DFT results

CaMg2Pd4 in I4/mmm was studied in r²SCAN, where its formation energy from the elements equals -0.57 eV atom⁻¹.
Within r2SCAN+rVV10, GaTi2N MAX phase is found to have a formation energy from the elements of -1.37 eV atom⁻¹.
SnFeLu in F-43m, cubic was studied in r²SCAN, where its formation energy from the elements equals -0.12 eV atom⁻¹.
Within r²SCAN, SnLiBr3 in R3c, rhombohedral is found to have a formation energy from the elements of -1.18 eV atom⁻¹.
CdCa3N in Pm-3m, cubic was studied in r²SCAN, where its formation energy from the elements equals -0.69 eV atom⁻¹.
Within r2SCAN+rVV10, CsBrCl4 in C2/m, monoclinic is found to have a formation energy from the elements of -0.95 eV atom⁻¹.
Within GGA-PBEsol, Hg6B3O10As in R3, rhombohedral is found to have a formation energy from the elements of -1.24 eV atom⁻¹.
Pb9In4Hg4 in I4/m, tetragonal was studied in r²SCAN, where its formation energy from the elements equals 0.02 eV atom⁻¹.